Computed values

## pristine Cu(111) surface, reaction WCl4* → WCl3* + Cl* (further dissociation; following WCl5 → WCl4* + Cl*; the grafted W is bonded to seven Cu of the surface), surface supercell of 0.88 nm²
r2SCAN+rVV10 results
d(W–Cl) at the TS (bond cleaved): 3.50 Å
lower bound on the imaginary frequency of the transition state: 23 cm⁻¹